With DFT-PBEsol, we obtain for A15 Ta3Si (space group Pm-3n) a formation energy of -0.3 eV/atom. Experiment gives Ta3Si (P42/n) a formation enthalpy of -37 kcal/mol, or -0.401 eV/atom (298 K).
With PBE+D3(BJ), we obtain for trigonal AuSbPBr (space group P3m1, #156) a formation energy of 0.0 eV/atom.
Calculations on V2CSi (space group R-3m) with revPBE yield a V/N of 12 Å^3/atom.
Calculations on trigonal Al$_3$As$_2$Sb (space group P3m1, #156) (lattice fixed to that of Ga$_3$As$_2$Sb) with DFT-PBE yield a computed direct band gap of 0.772 eV.
With CHGNet 0.3.0+D3(BJ) (machine-learned potential), we obtain for tetragonal Ba$_3$In$_2$O$_6$ (space group I4/mmm, #139) (under biaxial strain of -1.6% in the (100) plane) an elastic strain energy of 2.466 meV atom⁻¹ and a mean biaxial stress (tension positive) of -1.617 GPa.
Calculations on monoclinic HfMoO$_5$ (space group C2, #5) (P = 8 GPa) with PBE0@PBE yield a computed band gap of 4.5 eV.
With BLYP, we obtain for tetragonal ordered Ba$_{0.5}$Sr$_{0.5}$Mo$_{0.5}$W$_{0.5}$O$_4$ (space group I$\bar{4}$, #82) a V/N of 17 Å^3/atom.
With DFT-PBEsol, we obtain for monoclinic Co$_3$ZnF$_8$ (space group P2/m, #10) (uniaxially strained by +1.5% along [010]) a computed band gap of 0.2 eV.